crystal; system; functional; remark; result
(0001)-oriented wurtzite Zn0.67Mg0.33O between short-circuited nickel-terminated NiAl(001) electrodes; 8 cation layers thick, ordered alloy with zigzag minority-cation chains, CsCl-type NiAl strained to match the film, abrupt interfaces, single domain; HSE06 band edges on the r2SCAN+rVV10 line-up; "this method missed its lab check; a band edge is near the Fermi level in r2SCAN+rVV10, so carriers may spill into the film"; "electron barrier (interface that the polarization points away from) 0.38 eV; electron barrier (interface that the polarization points toward) 0.83 eV; hole barrier (interface that the polarization points away from) 3.06 eV; hole barrier (interface that the polarization points toward) 2.62 eV"
amorphous SiO2 film with TiN(001) top and bottom electrodes and 1.7 × 10¹⁴ cm⁻² of extra oxygen; "Ti atom (bonded to 5 N at 2.01 to 2.16 Å and 1 F at 2.21 Å; bonded to the added F; in the electrode's outer plane) at F on O's site (2.0 Å into the amorphous SiO2 from the electrode's outer plane) in a stack"; LAK ΔSCF on r2SCAN geometries; "atoms' shifts narrowly missed their lab check; one small model of the interface"; core-level Ti 2p binding-energy shift (relative to the same atom without the defect) 0.23 eV
pristine β-Si3N4(10-10); "C atom (in CH3In; bonded to 3 H and In) of reacted InMe3 (split into CH3In (on N) and 2 × CH3 (on Si)), θ = 0.76 nm⁻²"; r2SCAN ΔSCF on r2SCAN+rVV10 geometries; "not checked against measurements; other products may be lower"; "core-level C 1s binding-energy shift (relative to C bonded to 3 H and In in gaseous InMe3) 1.46 eV; initial-state part of the C 1s shift (relative to C bonded to 3 H and In in gaseous InMe3) 2.57 eV; final-state (screening) part of the C 1s shift (relative to C bonded to 3 H and In in gaseous InMe3) -1.11 eV"
reaction Ni(CH2CHCH2)2(g) → Ni(s) + 7/2 C(s) + 5/2 CH4(g); -; rev-vdW-DF2; this method missed its lab check, putting depositions too far uphill; "electronic reaction energy -3.86 eV; reaction free energy with each gas at 1 bar (200 °C) -4.63 eV; reaction free energy with each gas at 1 bar (300 °C) -4.77 eV; reaction free energy with each gas at 1 bar (400 °C) -4.91 eV"
wurtzite GaN; gold substituting for gallium, charge -1, spin 1/2, about C3v symmetry, nucleus: Ga with 4 N at 1.92 to 1.96 Å, 3.21 Å from the atom with the most spin, mean of 3 alike; PBEsol on HSE06 geometries; the isotropic part lacks core polarization; "isotropic ⁶⁹Ga hyperfine coupling a -36.7 MHz; axial ⁶⁹Ga hyperfine coupling b (A∥ = a + 2b) 1.09 MHz"
clean InP(110) surface; "etch step *PH2 + *PH → *P + PH3(g) (PH3 forming from PH2 and a neighbouring PH; once the site has reacted with 3 HF), 1.47 nm² surface cell"; HSE06-D3(BJ)//r2SCAN+rVV10; "not checked against measurements; a higher saddle may lie on the way; the initial surface may have a lower form; the reference surface relaxed to a lower form; the saddle covers only a later part of the step"; activation barrier 1.24 eV
first transition state in the aqueous cleavage of the Ti-O bond of TiF3-OSi(OH)3 (a cluster model of a silicate of Ti) by HF with H3O⁺; "3 further explicit waters, etchant at 1 mol/L, its parts already together, a path on which the metal first binds the new group; at this point: Ti-F forms and H transfer"; ωB97M-V/SMD//B3LYP-D4; -; "Ti-O Wiberg bond order (bond to the leaving group) 0.89; intrinsic atomic orbital charge on the central Ti 1.66 e; intrinsic atomic orbital charge on the leaving O -0.89 e; Ti-F Wiberg bond order (forming bond) 0.06"
gaseous Pd(NH2)(hfac)⁺; cation of: amido(hexafluoroacetylacetonato)palladium; ωB97M-V//ωB97X-D3(BJ); -; ground-state spin multiplicity 2